Simulation summary

monoclinic HfZr₂TiSi₈ (Cm)
functional: PBEsol
mean density of states in a window of roughly ±0.4 eV centred on EF: 0.258 states/eV per atom

HfW2TiO8 (Cmmm), -0.5% uniaxial strain along [001]
functional: PBEsol
mean density of states in a window of roughly ±0.4 eV centred on EF: 0.408 states/eV per atom
energy relative to the unstrained structure: 0.333 meV atom⁻¹
uniaxial stress (tension positive): -1.669 GPa

pentlandite nonacobalt octasulfide, -2% biaxial strain in the (001) plane
functional: PBEsol
mean density of states in a window of roughly ±0.4 eV centred on EF: 0.384 states/eV per atom
energy relative to the unstrained structure: 10.48 meV atom⁻¹
average in-plane stress (σxx + σyy)/2 (tensile > 0): -6.433 GPa

cubic MoSTe (F-43m)
functional: PBE
mean density of states in a window of roughly ±0.4 eV centred on EF: 0.695 states/eV per atom

trigonal Sn₃Si₃C₄Ge₂ (P3m1), +0.5% uniaxial strain along [1-100]
functional: vdW-DF-cx
mean density of states in a window of roughly ±0.4 eV centred on EF: 0.148 states/eV per atom

Li2Zn2GaSb (Pm), -3.6% biaxial strain in the (001) plane
functional: r²SCAN+rVV10
mean density of states in a window of roughly ±0.4 eV centred on EF: 0.138 states/eV per atom

SnGe3 (Cm)
functional: PBEsol
mean density of states in a window of roughly ±0.4 eV centred on EF: 0.106 states/eV per atom

Ti5S8 (C2/m), +1.2% biaxial strain in the (001) plane
functional: r²SCAN
mean density of states in a window of roughly ±0.4 eV centred on EF: 0.554 states/eV per atom
energy relative to the unstrained structure: 2.185 meV atom⁻¹
average in-plane stress (σxx + σyy)/2 (tensile > 0): 1.832 GPa

trigonal NbMoS₄ (P-3m1), -1.6% biaxial strain in the (0001) plane
functional: PBE+D3(BJ)
remark: doubtful: the average over energy may be far from the value at the Fermi level itself, and can even change the other way
mean density of states in a window of roughly ±0.4 eV centred on EF: 0.349 states/eV per atom

hexagonal Cu₂V₃S₆Te (P-62m)
functional: PBEsol
mean density of states in a window of roughly ±0.4 eV centred on EF: 0.435 states/eV per atom

trigonal Nb₅Mn₅Si₆ (P31m)
functional: PBE
mean density of states in a window of roughly ±0.4 eV centred on EF: 0.797 states/eV per atom
spin polarization around the Fermi energy: -6.57 %
maximum site-projected spin moment: 2.682 Bohr magnetons

RhCo4Al7 (Pmmm)
functional: PBE
mean density of states in a window of roughly ±0.4 eV centred on EF: 0.643 states/eV per atom

orthorhombic Hf₃Co₄Ni₂Si₆ (F222), +1% biaxial strain in the (001) plane, other dimensions held
functional: PBE
mean density of states in a window of roughly ±0.4 eV centred on EF: 0.642 states/eV per atom

MnP-type NiSi (Pnma)
functional: PW91
mean density of states in a window of roughly ±0.4 eV centred on EF: 0.291 states/eV per atom

trigonal NbW₂MoS₈ (P3m1), -1% biaxial strain in the (0001) plane
functional: GFN1-xTB (tight binding)
mean density of states in a window of roughly ±0.4 eV centred on EF: 0.253 states/eV per atom
energy relative to the unstrained structure: 2.040 meV atom⁻¹
average in-plane stress (σxx + σyy)/2 (tensile > 0): -2.083 GPa

monoclinic Zr₄Ta₃N₇ (C2/m)
functional: PBEsol
mean density of states in a window of roughly ±0.4 eV centred on EF: 0.376 states/eV per atom